* NbSi6C5Ge2 (R3m, no. 160): DFT (PBEsol) lattice constant a 3.103 angstrom, cell length c 66.73 angstrom, density ρ 4.180 g/cm³, avg. NN distance rNN 2.044 angstrom
* HfZrN (Cmmm, no. 65): r2SCAN meta-GGA near-Fermi-level density of states (DOS, window half-width ≈ 0.2 eV) 0.413 states/eV per atom